{"compound": "thermal ALD of TiSi2 on Si/Ti-terminated C54-TiSi2(131) (axes a < b < c) from Ti(C6H6)2, then SiCl4, then H2", "system": "doses: 10 Pa for 2 s then 100 Pa for 10 s then 100 Pa for 10 s, with 5 s purges", "method": "a mean-field microkinetic model on RPBE//rev-vdW-DF2 (worse than guessing on published processes)", "remark": "this model missed its lab check; the model has no sink for the precursor's carbon, so any that stays limits growth; no growth of TiSi2; that may be false, as this functional puts deposition too far uphill", "net Si growth per cycle (100 °C) [atoms/nm²]": 0.00, "net Ti growth per cycle (100 °C) [atoms/nm²]": 0.00, "net Si growth per cycle (200 °C) [atoms/nm²]": 0.00, "net Ti growth per cycle (200 °C) [atoms/nm²]": 0.00, "net Si growth per cycle (300 °C) [atoms/nm²]": 0.00, "net Ti growth per cycle (300 °C) [atoms/nm²]": 0.00}